Calculated properties

compound & system & functional & remark & result \\
\hline
low-density a-InGaZnO$_{4}$ (ρ = 5.53 g/cm³) & metal atom (of those within 4 Å) whose 1s level changes most at interstitial H (charge +1) & r2SCAN meta-GGA & such values missed their lab check; a learned potential made the glass; some sites include a lasting rearrangement of the glass & size of the quadrupole coupling C_Q of ⁷¹Ga (mean over 10 sites where that is Ga) 19.4 MHz; size of the quadrupole coupling C_Q of ⁷¹Ga (lowest of 10 sites where that is Ga) 8.9 MHz; size of the quadrupole coupling C_Q of ⁷¹Ga (highest of 10 sites where that is Ga) 29.0 MHz; scatter (1σ) of the size of the quadrupole coupling C_Q of ⁷¹Ga (over 10 sites where that is Ga) 5.2 MHz \\
amorphous form of Ga$_{2}$O$_{3}$ & metal with a share of the trapped electrons at an O vacancy (charge 0) & LAK on r²SCAN geometries & such values missed their lab check; a learned potential made the glass; some sites include a lasting rearrangement of the glass & size of the quadrupole coupling C_Q of ⁷¹Ga (mean over 33 sites where that is Ga) 23.9 MHz; size of the quadrupole coupling C_Q of ⁷¹Ga (lowest of 33 sites where that is Ga) 13.0 MHz; size of the quadrupole coupling C_Q of ⁷¹Ga (highest of 33 sites where that is Ga) 34.8 MHz; scatter (1σ) of the size of the quadrupole coupling C_Q of ⁷¹Ga (over 33 sites where that is Ga) 6.1 MHz; size of the quadrupole coupling C_Q of ⁷¹Ga (mean over the 22 sites where it's bonded to 3 O) 25.5 MHz; size of the quadrupole coupling C_Q of ⁷¹Ga (mean over the 10 sites where it's bonded to 4 O) 21.3 MHz \\
amorphous In-Ga-Zn-O (In:Ga:Zn = 1:3:2) & nearest metal to an H on metal at an O vacancy holding two H (charge 0) & LAK on r²SCAN geometries & such values missed their lab check; a learned potential made the glass; some sites aren't minima in HSE06; some sites include a lasting rearrangement of the glass & size of the quadrupole coupling C_Q of ⁷¹Ga (mean over 8 sites where that is Ga) 18.3 MHz; size of the quadrupole coupling C_Q of ⁷¹Ga (lowest of 8 sites where that is Ga) 8.1 MHz; size of the quadrupole coupling C_Q of ⁷¹Ga (highest of 8 sites where that is Ga) 28.3 MHz; scatter (1σ) of the size of the quadrupole coupling C_Q of ⁷¹Ga (over 8 sites where that is Ga) 7.9 MHz \\